{"formula": "B₄As₃P", "sg": "P4̄3m", "xc": "r2SCAN meta-GGA", "shear modulus (Hill average) [GPa]": 145.1, "Young's modulus (Hill average) [GPa]": 328.7, "elastic constant C11 [GPa]": 306.9, "elastic constant C12 [GPa]": 70.23, "elastic constant C44 [GPa]": 166.3}
{"formula": "InCaBr₃", "sg": "Pnma", "xc": "MACE-MPA-0 (machine-learned potential)", "shear modulus (Hill average) [GPa]": 5.04, "Young's modulus (Hill average) [GPa]": 12.69, "Poisson's ratio (Hill average)": 0.259, "longitudinal speed of sound in a polycrystal [km/s]": 2.081, "transverse speed of sound in a polycrystal [km/s]": 1.186, "elastic Debye temperature [K]": 118.2}
{"formula": "Ru2RhNiAl4", "sg": "P4mm", "xc": "PET-OMat-S (machine-learned potential)", "shear modulus (Hill average) [GPa]": 99.96, "Young's modulus (Hill average) [GPa]": 253.3, "elastic constant C11 [GPa]": 287.1, "elastic constant C12 [GPa]": 130.1, "elastic constant C13 [GPa]": 121.7, "elastic constant C33 [GPa]": 311.0}
{"formula": "ordered In₀.₅Ga₀.₂₅Al₀.₂₅Sb", "sg": "P3m1", "xc": "r2SCAN+D3(BJ)", "shear modulus (Hill average) [GPa]": 26.21, "Young's modulus (Hill average) [GPa]": 66.85, "elastic constant C11 [GPa]": 87.56, "elastic constant C12 [GPa]": 34.86, "elastic constant C13 [GPa]": 24.21, "elastic constant C33 [GPa]": 104.7}
{"formula": "WMoSrS₆", "sg": "C2/m", "xc": "PET-OMAD-S (machine-learned potential)", "shear modulus (Hill average) [GPa]": 16.71, "Young's modulus (Hill average) [GPa]": 45.29, "highest zone-centre vibration of the computed cell [cm⁻¹]": 433.2, "energy relative to the C2 order [meV/atom]": 0.950, "Poisson's ratio (Hill average)": 0.355, "longitudinal speed of sound in a polycrystal [km/s]": 4.065}
{"formula": "Ni₃NbTi₂", "sg": "Amm2", "xc": "PET-OMat-S (machine-learned potential)", "shear modulus (Hill average) [GPa]": 35.75, "Young's modulus (Hill average) [GPa]": 99.35, "Poisson's ratio (Hill average)": 0.390, "longitudinal speed of sound in a polycrystal [km/s]": 5.223, "transverse speed of sound in a polycrystal [km/s]": 2.222, "elastic Debye temperature [K]": 310.7}
{"formula": "FePt6Au", "sg": "I4/mmm", "xc": "EAM (force field)", "shear modulus (Hill average) [GPa]": 68.09, "Young's modulus (Hill average) [GPa]": 188.7, "highest zone-centre vibration of the computed cell [cm⁻¹]": 191.5, "Poisson's ratio (Hill average)": 0.386, "longitudinal speed of sound in a polycrystal [km/s]": 4.265, "transverse speed of sound in a polycrystal [km/s]": 1.839}
{"formula": "Cu₃Au", "sg": "Pmm2", "xc": "EAM (force field)", "shear modulus (Hill average) [GPa]": 24.65, "Young's modulus (Hill average) [GPa]": 69.21, "Poisson's ratio (Hill average)": 0.404, "longitudinal speed of sound in a polycrystal [km/s]": 3.558, "transverse speed of sound in a polycrystal [km/s]": 1.428, "elastic Debye temperature [K]": 203.2, "observed": "Cu3Au (phase not stated): Debye temperature = 285 K (calorimetric, limit T to 0 K); Cu3Au (fcc, Fm-3m): Young's modulus = 114.74 GPa (polycrystal)"}